Calculated properties

Calculations on mobile electrons in Ca₃GeN₃ (R3̄) with HSE06 + spin-orbit coupling yield a thermoelectric power (TEP) at 600 K with doping of 1e+18 per cubic centimetre of -555 μV K⁻¹, a thermoelectric power (TEP) at 600 K with doping of 1e+19 per cubic centimetre of -358 μV K⁻¹, a thermoelectric power (TEP) at 600 K with doping of 1e+20 per cubic centimetre of -171 μV K⁻¹ and a thermoelectric power (TEP) at 600 K with doping of 1e+21 per cubic centimetre of -42 μV K⁻¹. With r2SCAN + spin-orbit coupling, we obtain for mobile electrons in BaMg₂Sb₂ (P3̄m1) (remark: The undoped crystal's own electrons and holes change the coefficient by 10 μV/K or more up to 10¹⁸ per cm³ at 900 K, and the second set's often at heavier doping and lower temperature too. Those values hang on the gap, and on giving electrons and holes the same relaxation time. r2SCAN usually makes a gap too narrow. HSE06 gives these bands a gap of 1.14 eV) a thermoelectric power (TEP) at 600 K with doping of 1e+18 per cubic centimetre of -616 μV K⁻¹, a thermoelectric power (TEP) at 600 K with doping of 1e+19 per cubic centimetre of -419 μV K⁻¹, a thermoelectric power (TEP) at 600 K with doping of 1e+20 per cubic centimetre of -227 μV K⁻¹ and a thermoelectric power (TEP) at 600 K with doping of 1e+21 per cubic centimetre of -74 μV K⁻¹. Calculations on mobile electrons in SrNiC₂ (Amm2) with HSE06 + spin-orbit coupling yield a thermoelectric power (TEP) at 600 K with doping of 1e+18 per cubic centimetre of -304 μV K⁻¹, a thermoelectric power (TEP) at 600 K with doping of 1e+19 per cubic centimetre of -451 μV K⁻¹, a thermoelectric power (TEP) at 600 K with doping of 1e+20 per cubic centimetre of -266 μV K⁻¹ and a thermoelectric power (TEP) at 600 K with doping of 1e+21 per cubic centimetre of -106 μV K⁻¹. Calculations on mobile electrons in NbVO₅ (P4/nmm) with HSE06 + spin-orbit coupling yield a thermoelectric power (TEP) at 600 K with doping of 1e+18 per cubic centimetre of -662 μV K⁻¹, a thermoelectric power (TEP) at 600 K with doping of 1e+19 per cubic centimetre of -464 μV K⁻¹, a thermoelectric power (TEP) at 600 K with doping of 1e+20 per cubic centimetre of -268 μV K⁻¹ and a thermoelectric power (TEP) at 600 K with doping of 1e+21 per cubic centimetre of -87 μV K⁻¹.